We ran r2SCAN on an O vacancy near the interface of SiO2 on Si(110) (5.0 Å into the amorphous SiO2 from interface 1, total charge 0, reaction: Si-Si + H2 → Si-H + H-Si) (remark: one path at one site in one model; not checked against measurements) and found that its forward barrier is 2.03 eV, its reverse barrier is 2.57 eV and its reaction energy (final less initial state) is -0.54 eV.